[PBEsol] 14H-silicon carbide: calculated lowest direct band-gap energy E_dir = 2.798 eV [experiment: SiC (cubic, F-43m): smallest direct gap 6.0 eV (300 K)]
[PBE0] ordered MgS0.5Se0.5 (P-4m2): calculated lowest direct band-gap energy E_dir = 4.404 eV
[r²SCAN] Pt2S3Se3Sn (P3m1): calculated lowest direct band-gap energy E_dir = 0.954 eV
[GW (G0W0 from PBEsol)] F6Na3Tl (Fm-3m): calculated lowest direct band-gap energy E_dir = 6.871 eV
[PBE0@PBE] CuPt-ordered Ga0.5Al0.5As (R3m): calculated lowest direct band-gap energy E_dir = 2.213 eV
[PBEsol] sodium oxide (Pn-3m), cell parameters taken from Ag2O: calculated lowest direct band-gap energy E_dir = 0.785 eV
[r²SCAN] ordered Sn0.5Ge0.5O (P4/nmm), +1.5% biaxial strain parallel to (001): calculated lowest direct band-gap energy E_dir = 2.189 eV
[r²SCAN+rVV10] ordered PtS1.5Se0.5 (P3m1), cell parameters taken from Sn2S3Se: calculated lowest direct band-gap energy E_dir = 0.858 eV